Pt2Fe5Pd (Imm2) by HSE06 => magnetic moment 2.06 μ_B/atom
VW₂ (P2₁/m) by r²SCAN => cell volume per atom 15.1 Å³/atom